With r2SCAN+rVV10, we obtain for the etch step CHF3(g) → CHF2 (on 2 Zr) + F (on 1 Zr) (CHF3 breaking its C-F bond) on clean ZrN(100) slab (A = 1.36 nm² per surface cell) (remark: its electronic state is in doubt) a Bader charge of the reacting Zr at the TS of 2.15 e, a Bader charge of the reacting N at the TS of -1.90 e, a Bader charge of the reacting C at the TS of 1.54 e and a Bader charge of the reacting F at the TS of -0.64 e.